First-principles data

At the HSEsol level, the (10-10) surface of MgZn2F6 [P-31m] (13.3 Å film) shows a theoretical band-gap energy of 6.57 eV.
According to HSE, a film, in (100) orientation, of intermetallic Pd8CuIn2 (roughly 13 angstroms thick, using the ordered phase's crystallographic axes, outermost indium atoms replaced by silver) has a theoretical band-gap energy of 0.00 eV.
According to r²SCAN+SOC, intermetallic Ir2Rh(0 0 1) [Immm, no. 71] (8.1 Å slab) has a theoretical band-gap energy of 0.00 eV.
According to MVS, SnSi8C(0 1 0) [Cm, no. 8] (7.4 Å slab) has a theoretical band-gap energy of 0.00 eV.
In the lab, bulk WB (I41/amd) shows a band gap of 0 eV (a metal, no gap). At the HSEsol level, α-tungsten monoboride(1 0 0) [I4_1/amd, no. 141] (4.7 Å slab) shows a theoretical band-gap energy of 0.00 eV.
According to optB88-vdW, a (10-10) film of Na3Ba3As2Bi (about 7 Å thick (on the ordered crystal's own axes), with Sr for the outermost Ba) (remark: doubtful: the gap is so narrow that the bands may be crossed or inverted) has a theoretical band-gap energy of 0.04 eV.
At the HSE level, intermetallic Sc2PtPd [Fm-3m, no. 225] shows a theoretical band-gap energy of 0.00 eV.
According to GGA-PBEsol, MnFeAu4Pd3 [Cm] has a theoretical band-gap energy of 0.00 eV.
According to BLYP, intermetallic Nb2W4Mo3(10-10) [P-3m1, no. 164] (7.8 Å slab) has a theoretical band-gap energy of 0.00 eV.
According to GGA-PBEsol, a film, in (100) orientation, of strontium scandium phosphide SrScP (roughly 10 angstroms thick, using the ordered phase's crystallographic axes, outermost scandium atoms replaced by zirconium) has a theoretical band-gap energy of 0.00 eV.
According to HSEsol, a film, in (101) orientation, of intermetallic Hf2Ni2Ga (roughly 12 angstroms thick, using the ordered phase's crystallographic axes, outermost nickel atoms replaced by iron) has a theoretical band-gap energy of 0.00 eV.
At the HSE level, MgBeGe2P4 [C2] shows a theoretical band-gap energy of 1.97 eV.